Calculated properties

Calculations on MgInAlTe4 in I-4 with HSEsol yield a volume of 32.8 Å³/atom.